First-principles data

Crystal; Space group; Case; Functional; Remark; Result
Li2TaBiO6; R3; -; BLYP; doubtful: it includes the strain energy of another functional's geometry; ΔHf -1.99 eV atom⁻¹
ScTa3Zr2; P-62m; using the ScHf3Zr2 cell parameters; DFT (r2SCAN); -; ρλ product along [001] 9.142 10⁻¹⁶ Ω m²